According to r2SCAN, In3ZnPd3Rh (P4/nmm) has a magnetization M of 0.00 μ_B/atom. According to r²SCAN+rVV10, the Al2Hg3Mg2Li2S9 (010) surface (Cm) has an ionization potential (IP) of 6.27 eV. At the r2SCAN level, AgCu4Hf (F-43m) shows a crystallographic density Dx of 10.92 g/cm3, a formation energy ΔEcp relative to the most competing phases of -21 meV/atom, a cohesive energy of 4.29 eV per atom and a N(EF) of 0.58 per eV per atom. According to r²SCAN+rVV10, ilmenite-type MnNiO3 has a crystallographic density Dx of 5.82 g/cm3, a formation energy ΔEcp relative to the most competing phases of -58 meV/atom and a cohesive energy of 5.17 eV per atom. At the r2SCAN level, delafossite AlCuO2 (R-3m) shows a crystallographic density Dx of 5.14 g/cm3, a formation energy ΔEcp relative to the most competing phases of -27 meV/atom and a cohesive energy of 5.58 eV per atom. Experiment gives it a density of 5.06 g/cm³ (delafossite). According to r²SCAN+rVV10, Li3SbO6H6Cl2 (P63mc) has a G-modulus of 21 GPa and an E of 53 GPa. According to PBEsol, AlMg2CuSe4 (I-42m) has a magnetization M of 0.00 μ_B/atom. According to r2SCAN, Ru2Cr2La3SrO12 (Pmc21) has a maximum local moment m_max of 2.33 μB, a net magnetization of 0.15 T, an abs((N_↑ − N_↓)/(N_↑ + N_↓)) at EF of 100 % and an energy by which FM order is favored over the best competing order of -36 meV per magnetic atom. According to r2SCAN, WB6O12 (R-3) has a magnetization M of 0.00 μ_B/atom. At the HSE06 level, MgCs2S3 (Cc) shows a calculated energy band gap of 3.35 eV. At the r2SCAN level, the neutral v_O defect in CsAlO4Te (Cmc21) (O-rich) shows a defect formation energy of 2.63 eV. According to r²SCAN+rVV10, the Mo2In2N3 (0001) surface (P-6m2) has an E_vac − EF of 3.41 eV. At the r2SCAN level, BaLuHO2 (P3221) shows an atomic volume of 15.9 Å³ per atom. According to r²SCAN+rVV10, the neutral v_Cd defect in Zn2CdI5 (C2/m) has a change in total supercell magnetisation on introducing a vacancy of 0.00 μB. At the r²SCAN+rVV10 level, RuMg2H6 (Fm-3m) shows a B0 of 83 GPa. According to r2SCAN, RuNb11Si24 (C222) has a crystallographic density Dx of 5.50 g/cm3, a formation energy ΔEcp relative to the most competing phases of 184 meV/atom, a cohesive energy of 5.61 eV per atom and a N(EF) of 0.36 per eV per atom. At the the study of a defect (r²SCAN, against HSE06's band edges, with one trapped carrier's self-interaction removed) level, the N_O defect in CaSO3 (P-3) shows a defect formation energy for a midgap Fermi level, minimized over the allowed atomic chemical potentials of 0.62 eV. According to r2SCAN, LaPd5Sb (R-3) has a B0 of 132 GPa. At the r2SCAN level, RuBaO4 (I41/a) shows a B0 of 64 GPa. At the the study of doping limits (r²SCAN, against HSE06's band edges) level, SrZrSe3 (Pnma) shows a p-type doping limit above the VBM of 0.29 eV and a depth of the n-type pinning level below the bottom of the conduction band of -0.31 eV. At the r²SCAN+rVV10 level, CaI2 (P-3m1) shows a heat of formation of -1.85 eV per atom. As measured, it has a formation enthalpy of -536.8 kJ/mol (298.15 K). At the HSE06 level, AlAs (Pbca) shows a magnetization M of 0.00 μ_B/atom. According to LDA, NiLa2C (Cmcm) has a heat of formation of -0.07 eV per atom. At the r2SCAN level, the Nb3TaN4 (10-12) surface (P-6m2) shows a surface energy per unit area of 3.00 J m-2.